HSE06 hybrid DFT run on TiGeO4 [F-43m] (remark: doubtful: it includes the strain energy of another functional's geometry) finished: enthalpy of mixing ΔH_mix from the Fd-3m end members TiO2 and GeO2 = -49.43 meV/atom